{"compound": "GeO₄Th", "space_group": "No. 141", "system": "temperature: 300", "method": "Boltzmann equation in r2SCAN", "isotropic average of the lattice thermal conductivity at 300 K at the r2SCAN level [W/m-K]": 11.17}
{"compound": "BiTaO4", "space_group": "P-1", "system": "temperature: 300", "method": "Boltzmann equation in r2SCAN", "isotropic average of the lattice thermal conductivity at 300 K at the r2SCAN level [W/m-K]": 2.13, "lowest principal lattice thermal conductivity at 300 K from the phonon Boltzmann equation with r2SCAN force constants [W/m-K]": 1.84, "lattice thermal conductivity anisotropy ratio κ_max/κ_min at 300 K (BTE, r2SCAN)": 1.35, "mean phonon Γ/ω (r2SCAN, 300 K) [%]": 4.0, "fractional contribution of intermode tunnelling to κph at T = 300 K from the phonon Boltzmann equation in r2SCAN [%]": 30}